Calculated properties

tetragonal FeNb₄P(100) surface in P4/mcc, tetragonal, terminated by half a layer of P, with Nb beneath | r²SCAN | moment within spheres of topmost atoms (Fe): 1.55 μB
tetragonal lanthanum silver oxysulfide(101) surface in P4/nmm, tetragonal, S-terminated, with AgO beneath, from the bulk band edges | r²SCAN | ionization energy: 5.41 eV
orthorhombic La₂NiRhZn₄(100) surface in Amm2, orthorhombic, Zn-terminated, with LaNi beneath and, on the other side, Zn-terminated, with LaRh beneath | r²SCAN | mean surface energy: 1.18 J/m² | mean tensile surface stress averaged over directions: 0.7 N/m
triclinic B₂O₅Pb₂ in P1, triclinic, Pb-site Tl (TlPb), on the 1a site, fractional coordinates 0.57, 0.95, 0.86 | r2SCAN with HSE06 band edges | transition level above valence band (+1/0): 0.78 eV | transition level below conduction band (+1/0): 2.99 eV | transition level above valence band (0/-1): 0.98 eV | transition level below conduction band (0/-1): 2.79 eV
orthorhombic tungsten diphosphide(021) surface in Cmc2₁, orthorhombic, P-terminated, with P and W beneath | r²SCAN | work function: 5.34 eV
MgO, Cu migration by the interstitial mechanism, rock-salt, charge +1 | r²SCAN (remark: this method missed its lab check) | migration barrier (in all three dimensions): 0.19 eV
hexagonal BBaF₂GaO₃ in P6₃/m, hexagonal, Ba-site Er (ErBa) | HSE06 (remark: 4f levels left out) | transition level above valence band (+1/-1): 5.70 eV | transition level below conduction band (+1/-1): 1.51 eV
trigonal barium magnesium niobate in P3̄m1, trigonal, Mg-site Co (CoMg) | r2SCAN with HSE06 band edges (remark: further charges may be stable) | emission width at 300 K (electron capture at charge +1): 0.60 eV
tetragonal BaMn₂Sn₂(101) surface in I4/mmm, tetragonal, terminated by half a layer of Ba, with Mn beneath | r²SCAN | moment within spheres of topmost atoms (Mn): 4.20 μB
La2MgGeO6 in R-3 | r²SCAN | formation energy: -3.12 eV/atom
tetragonal Al₂BeN₄Si in I4̄2m, tetragonal, vacancy on the Si sublattice (VSi), under the most favorable growth conditions for the defect | r2SCAN with HSE06 band edges | formation energy with Fermi level at valence band top (charge -3): 17.75 eV | formation energy with Fermi level at valence band top (charge -4): 22.33 eV
cubic N₄Ti₃V(210) surface in Pm3̄m, cubic, terminated by VN (out of TiVN₂), with Ti₂N₂ beneath and, on the other side, terminated by TiN (out of TiVN₂), with Ti₂N₂ beneath | r²SCAN | mean surface energy: 2.39 J/m² | mean tensile surface stress averaged over directions: 2.8 N/m